| compound | space group | system | method | result |
|---|---|---|---|---|
| La6IrTe2 | P-62m | - | r2SCAN | DOS near E_F (about ±0.4 eV) 0.971 states/eV per atom; shear modulus (VRH average) 26.27 GPa; Young's modulus (Voigt–Reuss–Hill average) 67.41 GPa; c11 82.53 GPa; c12 41.60 GPa; c13 32.49 GPa |
| Ti2Co4GaAl | P4/mmm | - | BEEF-vdW | DOS near E_F (about ±0.4 eV) 0.513 states/eV per atom; spin polarisation near the Fermi level 56.89 %; max. atomic spin moment m_s 0.615 μB |
| Sr2Pd2In3 | C2/m, no. 12 | tin on the indium site (4-fold site), 1/12 substitution | r2SCAN+SOC | DOS near E_F (about ±0.4 eV) 0.469 states/eV per atom |
| VCd3Ga3 | R-3m, no. 166 | - | GAM | DOS near E_F (about ±0.4 eV) 0.446 states/eV per atom |
| Mg7Al | I4/mmm, no. 139 | neutral native magnesium interstitial, periodic cell with 40 atoms | r2SCAN | DOS near E_F (about ±0.4 eV) 0.388 states/eV per atom |
| Y6CSe3S2 | C2/m, no. 12 | - | LDA | DOS near E_F (about ±0.4 eV) 0.363 states/eV per atom |
| Co3Cu3S8 | R-3m | neutral Co vacancy, 28-atom cell | r2SCAN+rVV10 | DOS near E_F (about ±0.4 eV) 0.487 states/eV per atom |
| CaCu6O8 | Fm-3m, no. 225 | neutral hydrogen at an interstitial site, periodic cell with 30 atoms | PBEsol | DOS near E_F (about ±0.4 eV) 0.444 states/eV per atom |
| Ag7In3 | P-1, no. 2 | - | HSE06 | DOS near E_F (about ±0.4 eV) 0.248 states/eV per atom |
| PdAu4Al | Amm2, no. 38 | - | HSE12s | DOS near E_F (about ±0.4 eV) 0.278 states/eV per atom |
| Sn5Ge2Si5 | Pm, no. 6 | gallium on the tin site (next to 1 Ge and 3 Sn), 1/10 substitution | BEEF-vdW | DOS near E_F (about ±0.4 eV) 0.124 states/eV per atom |
| LaPd4B | P6/mmm, no. 191 | - | r2SCAN+SOC | DOS near E_F (about ±0.4 eV) 0.366 states/eV per atom |
| HfV3O8 | Cm, no. 8 | - | PBEsol | DOS near E_F (about ±0.4 eV) 0.409 states/eV per atom; spin polarisation near the Fermi level 88.98 %; max. atomic spin moment m_s 0.950 μB |
| Ga4PBiSb2 | P-42m, no. 111 | - | LDA | DOS near E_F (about ±0.4 eV) 0.065 states/eV per atom; enthalpy of mixing ΔH_mix from the P-43m end members Ga4PBi3 and Ga4PSb3 4.864 meV per atom |
| MnSn2SbO8 | Cmmm, no. 65 | aluminum on the tin site, 1/4 substitution | HSE06 | DOS near E_F (about ±0.4 eV) 0.000 states/eV per atom; total magnetic moment per cell 7 μB; max. atomic spin moment m_s 3.516 μB |
| Ba3RuFe2O9 | P-3m1, no. 164 | neutral oxygen-site vacancy (next to 1 Fe and 1 Ru), periodic cell with 30 atoms | HSE06 | DOS near E_F (about ±0.4 eV) 0.007 states/eV per atom; total magnetic moment per cell 26 μB; max. atomic spin moment m_s 4.157 μB |
| HfZrCS | P-3m1, no. 164 | selenium on the sulfur site, 1/8 substitution | r2SCAN+SOC | DOS near E_F (about ±0.4 eV) 0.210 states/eV per atom |
| ZnAl | P4/mmm | - | vdW-DF-C09 | DOS near E_F (about ±0.4 eV) 0.321 states/eV per atom |
| Ni3GeSi2 | P2_1/m, no. 11 | neutral germanium-on-nickel antisite (next to 2 Ge, 4 Ni and 4 Si), periodic cell with 24 atoms | PBEsol | DOS near E_F (about ±0.4 eV) 0.376 states/eV per atom |
| Sc8P3S4 | C2/m, no. 12 | neutral sulfur-site vacancy (site 3 of 3), periodic cell with 30 atoms | PBEsol | DOS near E_F (about ±0.4 eV) 0.449 states/eV per atom |
| Hf5S8 | R-3m, no. 166 | selenium on the sulfur site (3-fold site), 1/16 substitution | r2SCAN | DOS near E_F (about ±0.4 eV) 0.308 states/eV per atom |
| BaCaIrGa | R3m, no. 160 | neutral calcium-on-barium antisite, periodic cell with 28 atoms | HSE06 | DOS near E_F (about ±0.4 eV) 0.645 states/eV per atom |
| Sc2Pd2Ag | P4/mbm, no. 127 | - | optB88-vdW | DOS near E_F (about ±0.4 eV) 0.719 states/eV per atom |
| Ti3AlC | R-3m, no. 166 | chlorine on the carbon site, 1/7 substitution | HSE03 | DOS near E_F (about ±0.4 eV) 0.618 states/eV per atom |